Within r²SCAN, La2NiGe2 (space group C2/m) is found to have a density of states at the Fermi level of 0.37 per eV per atom.

Within r²SCAN, Ti<sub>4</sub>Au<sub>3</sub>Al<sub>2</sub> (space group C2/m, No. 12) is found to have a density of states at the Fermi level of 0.55 per eV per atom.

Y2Ni3AuGe4 (space group P-4m2) was studied in r²SCAN, where its density of states at the Fermi level equals 0.42 per eV per atom.

Within r²SCAN, Sc<sub>2</sub>GeSb (space group Cmcm, No. 63) is found to have a density of states at the Fermi level of 0.33 per eV per atom.

Within r²SCAN, SrMg6Zn3 (space group P21/m) is found to have a density of states at the Fermi level of 0.39 per eV per atom.

Within r²SCAN, Hf<sub>3</sub>NbAl<sub>2</sub>C<sub>2</sub> (space group P3m1, No. 156) is found to have a density of states at the Fermi level of 0.30 per eV per atom.

Within r²SCAN, Fe<sub>5</sub>NiAl<sub>6</sub> (space group Cmmm, No. 65) is found to have a density of states at the Fermi level of 0.42 per eV per atom.

Within r²SCAN, Ti<sub>3</sub>VSe<sub>6</sub> (space group R-3, No. 148) is found to have a density of states at the Fermi level of 0.47 per eV per atom.

Y<sub>9</sub>Pt<sub>13</sub> (space group C2/m, No. 12) was studied in r²SCAN, where its density of states at the Fermi level equals 0.34 per eV per atom.

MgMoSn<sub>4</sub> (space group I4/mcm, No. 140) was studied in r²SCAN, where its density of states at the Fermi level equals 0.74 per eV per atom.

Within r²SCAN, RhIrZnSn (space group F-43m) is found to have a density of states at the Fermi level of 0.52 per eV per atom.

Within r²SCAN, Ir<sub>3</sub>Ga<sub>2</sub>B (space group Pmm2, No. 25) is found to have a density of states at the Fermi level of 0.24 per eV per atom.

Mg<sub>8</sub>AgAu<sub>2</sub> (space group C2/m, No. 12) was studied in r²SCAN, where its density of states at the Fermi level equals 0.32 per eV per atom.

Within r²SCAN, Mg<sub>2</sub>Au<sub>3</sub>Bi (space group P4/mmm, No. 123) is found to have a density of states at the Fermi level of 0.35 per eV per atom.

Within r²SCAN, Ba<sub>2</sub>Pd<sub>6</sub>AlGe (space group C2/m, No. 12) is found to have a density of states at the Fermi level of 0.36 per eV per atom.

Mg<sub>6</sub>Pt<sub>5</sub>Cu (space group P2/m, No. 10) was studied in r²SCAN, where its density of states at the Fermi level equals 0.22 per eV per atom.